formula	symmetry	theory	remark	highest phonon wavenumber at q = 0 (without LO–TO splitting) [1/cm]
ordered ZnSe0.5Te0.5	R3m, No. 160	PBEsol	without LO-TO splitting	214